W(100) without adsorbates, one impact of a neutral 8 eV He atom, incident along the normal, on a line that passes 1.27 Å from W at the top and 1.01 Å from W 1.5 Å below the top, slab at 0 K, depths below the host's highest atom, negative above it | r2SCAN molecular dynamics (remark: one trajectory, not a mean) | depth of the impinging particle after 0.7 fs of simulation time -3.27 angstrom | depth of the impinging particle after 4 fs of simulation time -2.62 angstrom | depth of the impinging particle after 7.4 fs of simulation time -1.97 angstrom | depth of the impinging particle after 10.8 fs of simulation time -1.32 angstrom | depth of the impinging particle after 14.7 fs of simulation time -0.69 angstrom | depth of the impinging particle after 15.6 fs of simulation time -0.57 angstrom
Si(100)-(2×1), with one Cl on each dimer atom, one impact of a neutral 15 eV Ar atom, incident along the normal, aimed at a point 0.1 Å from the middle of the widest gap between the top atoms, on a line that passes 1.90 Å from Si 1.2 Å below the top and 0.15 Å from Si 2.5 Å below the top, slab at 0 K, depths below the host's highest atom, negative above it | r2SCAN molecular dynamics (remark: one trajectory, not a mean) | depth of the impinging particle after 48.4 fs of simulation time -0.73 angstrom | depth of the impinging particle after 56.6 fs of simulation time -0.09 angstrom | depth of the impinging particle after 71.4 fs of simulation time 0.78 angstrom | depth of the impinging particle after 146.4 fs of simulation time 0.95 angstrom | depth of the impinging particle after 314.4 fs of simulation time 0.05 angstrom | depth of the impinging particle after 434.4 fs of simulation time -2.45 angstrom
Pt(111) without adsorbates, one impact of a neutral 6.8 eV Xe atom, incident at 45° from the normal, on a line that passes 1.37 Å from Pt at the top and 0.74 Å from Pt at the top, slab at 0 K, depths below the host's highest atom, negative above it | r2SCAN molecular dynamics (remark: one trajectory, not a mean) | depth of the impinging particle after 113.1 fs of simulation time -2.03 angstrom | depth of the impinging particle after 136.5 fs of simulation time -2.03 angstrom | depth of the impinging particle after 191 fs of simulation time -2.55 angstrom | depth of the impinging particle after 243.1 fs of simulation time -3.18 angstrom | depth of the impinging particle after 295.3 fs of simulation time -3.81 angstrom | depth of the impinging particle after 347.7 fs of simulation time -4.44 angstrom
graphite(0001), one impact of a neutral 14 eV Ar atom, incident at 60° from the normal, on a line that passes 1.42 Å from C at the top and 1.17 Å from C at the top, slab at 0 K, depths below the host's highest atom, negative above it | r2SCAN molecular dynamics (remark: one trajectory, not a mean) | depth of the impinging particle after 45.6 fs of simulation time -1.92 angstrom | depth of the impinging particle after 51.2 fs of simulation time -1.90 angstrom | depth of the impinging particle after 70.3 fs of simulation time -2.15 angstrom | depth of the impinging particle after 89.4 fs of simulation time -2.62 angstrom | depth of the impinging particle after 117.9 fs of simulation time -3.42 angstrom | depth of the impinging particle after 137 fs of simulation time -3.95 angstrom
chlorinated monoclinic HfO2(-111), with 2.3 terminal Cl and 6.9 bridging Cl per nm², one impact of a neutral 25 eV Ar atom, incident along the normal, aimed at a point 0.1 Å from the highest atom, which is Cl, on a line that passes 0.07 Å from Cl 2.1 Å above the top and 0.70 Å from Hf 0.2 Å below the top, slab at 0 K, depths below the host's highest atom, negative above it | r2SCAN molecular dynamics (remark: one trajectory, not a mean) | depth of the impinging particle after 1.2 fs of simulation time -5.82 angstrom | depth of the impinging particle after 7.1 fs of simulation time -5.17 angstrom | depth of the impinging particle after 13.1 fs of simulation time -4.52 angstrom | depth of the impinging particle after 19.4 fs of simulation time -3.88 angstrom | depth of the impinging particle after 24.4 fs of simulation time -3.52 angstrom | depth of the impinging particle after 39.8 fs of simulation time -3.26 angstrom
monolayer of MoS2, one impact of a neutral 25 eV He atom, incident along the normal, aimed at a point 0.1 Å from the highest Mo atom, on a line that passes 1.77 Å from S at the top and 1.80 Å from S at the top, slab at 0 K, depths below the host's highest atom, negative above it | r2SCAN molecular dynamics (remark: one trajectory, not a mean) | depth of the impinging particle after 12.5 fs of simulation time 0.25 angstrom | depth of the impinging particle after 14.9 fs of simulation time -0.41 angstrom | depth of the impinging particle after 17.1 fs of simulation time -1.06 angstrom | depth of the impinging particle after 19.1 fs of simulation time -1.72 angstrom | depth of the impinging particle after 21.2 fs of simulation time -2.37 angstrom
Cu(111) without adsorbates, one impact of a neutral 75 eV Ar atom, incident along the normal, aimed at a point 0.1 Å from the highest Cu atom, on a line that passes 0.10 Å from Cu at the top and 1.36 Å from Cu 2.1 Å below the top, slab at 0 K, depths below the host's highest atom, negative above it | r2SCAN molecular dynamics (remark: the pseudopotentials make the closest collision's repulsion too high; one trajectory, not a mean) | depth of the impinging particle after 0.7 fs of simulation time -3.97 angstrom | depth of the impinging particle after 4.1 fs of simulation time -3.32 angstrom | depth of the impinging particle after 7.5 fs of simulation time -2.67 angstrom | depth of the impinging particle after 10.9 fs of simulation time -2.02 angstrom | depth of the impinging particle after 14.5 fs of simulation time -1.38 angstrom | depth of the impinging particle after 17 fs of simulation time -1.03 angstrom
non-crystalline SiO2 having 1.4 free OH groups per nm² of surface, one impact of a neutral 25 eV Ar atom, incident along the normal, aimed at a point 0.1 Å from the highest Si atom, on a line that passes 1.28 Å from O at the top and 1.96 Å from H 0.1 Å above the top, slab at 0 K, depths below the host's highest atom, negative above it | r2SCAN molecular dynamics (remark: one trajectory, not a mean; a learned potential made the glass) | depth of the impinging particle after 1.2 fs of simulation time -3.07 angstrom | depth of the impinging particle after 7.1 fs of simulation time -2.42 angstrom | depth of the impinging particle after 13.1 fs of simulation time -1.78 angstrom | depth of the impinging particle after 19.4 fs of simulation time -1.13 angstrom | depth of the impinging particle after 28.3 fs of simulation time -0.49 angstrom | depth of the impinging particle after 49.3 fs of simulation time -0.58 angstrom
bare Si0.5Ge0.5(100), with buckled dimers (p(2×2)), one impact of a neutral 50 eV Ar atom, incident at 75° from the normal, on a line that passes 1.98 Å from Ge at the top and 1.95 Å from Si 0.9 Å below the top, slab at 0 K, depths below the host's highest atom, negative above it | r2SCAN molecular dynamics (remark: one trajectory, not a mean) | depth of the impinging particle after 26.3 fs of simulation time -1.75 angstrom | depth of the impinging particle after 30.6 fs of simulation time -1.67 angstrom | depth of the impinging particle after 50.2 fs of simulation time -1.44 angstrom | depth of the impinging particle after 69.2 fs of simulation time -1.63 angstrom | depth of the impinging particle after 94.7 fs of simulation time -2.13 angstrom | depth of the impinging particle after 116 fs of simulation time -2.73 angstrom